Computed values

NaMo2O4 (I41/amd)
functional: PBEsol
remark: doubtful: the average over energy may be far from the value at the Fermi level itself, and can even change the other way
DOS near EF (about ±0.4 eV): 0.501 states/eV per atom

monoclinic W2NbMoGe2Si6 (Pm), (001) plane strained biaxially by +2%
functional: r2SCAN+rVV10
DOS near EF (about ±0.4 eV): 0.223 states/eV per atom

Ca5Ge3H (I4/mcm)
functional: PBE+D3(BJ)
remark: doubtful
DOS near EF (about ±0.4 eV): 0.424 states/eV per atom

tetragonal HfNb3S8 (I-42m), same cell size and shape as HfZr3S8
functional: PBE
remark: doubtful
DOS near EF (about ±0.4 eV): 0.797 states/eV per atom